First-principles data

| compound | system | functional | largest ∠F–W–S [degrees] |
|---|---|---|---|
| gaseous WF5(SMe) | name: pentafluoro(methanethiolato)tungsten | ωB97X-D3(BJ) | 175 |